formula  symmetry  system  expt.  functional  remark  result
Ca2TiSnO6  Fm-3m  on the lattice of Sr2TiSnO6  -  AM05  doubtful  conduction-band effective mass 0.46 m_0
cubic lead titanate  -  Pmmm initial structure  PbTiO3 (tetragonal perovskite, P4mm): bulk modulus = 88 GPa (single crystal, Brillouin light scattering)  PBE+U  -  bulk modulus B 172 GPa
Pd4Co2Si3  Amm2, orthorhombic  AFM stacking of FM (010) layers  -  PW91  -  net spin moment 0.0 μB per atom
indium (In)  R-3m, rhombohedral  -  -  DFT (PBE)  doubtful: it relaxed to a cell whose proportions differ from the given one's by over 8%  electronic density of states near the Fermi level (within about 0.4 eV) 0.461 states/eV per atom; highest Gamma-point phonon wavenumber of the calculated cell 118.0 cm-1
paramelaconite (Cu4O3)  -  -  -  DFT (LDA)  -  net spin moment 0.1 μB per atom
ordered CsSnCl1.5Br1.5  Pmm2, orthorhombic  under biaxial strain of -2.4% in the (001) plane  -  DFT (r2SCAN)  -  cell volume per atom 37 Å³/atom
ordered Mg0.25Hg0.25Zn0.5O  P3m1, trigonal  -  -  PET-OMAD-S (machine-learned potential)  -  cell volume per atom 13 Å³/atom
Ba2CuB2O6  R-3m  at 12 GPa  -  PW91  -  net spin moment 0.1 μB per atom